First-principles data

Al₂CTe (I-42d) by r2SCAN → modulus of rigidity (G) 60 GPa, Young's modulus of elasticity 148 GPa
Y2AlH2 (Cmcm) by r2SCAN → magnetic moment 0.00 μ_B/atom
Cr₃SiTa₂(10-11) surface (P6₃/mmc), NSP calculation by r2SCAN → E_surf 3.44 J m-2
N₂NbY(1 0 2) surface (Pnma) by r2SCAN → work function φ 2.33 eV
Gd₂Os (Fm-3m) by r2SCAN+rVV10 → formation energy from the elements -0.09 eV atom⁻¹
GeKNO (Pca2₁) by the study of doping limits (r2SCAN, against HSE06's band edges) → n-type dopability limit below the conduction-band minimum (CBM) 0.18 eV, p-type pinning energy relative to the VBM 1.27 eV
As₂Ni₂O₈Sr (I4₁cd) by r2SCAN+U → cell volume per atom 11.7 Å³ per atom
Hg₃In₂Se₆ (R3) by G0W0 with spin-orbit coupling → calculated electronic band gap 0.93 eV
MgPdAl (Imma), (101) surface by r2SCAN → work function φ 3.41 eV
Mg₁₇S₁₈Se₁₈SrZn₁₈ (P3m1) by r2SCANh → magnetic moment 0.00 μ_B/atom
ZnPt(CN)4 (P42/mcm) by r2SCAN+rVV10 → formation energy from the elements 0.12 eV atom⁻¹
Al₂Mo₃N (P4₁32) by r2SCAN → magnetic moment 0.00 μ_B/atom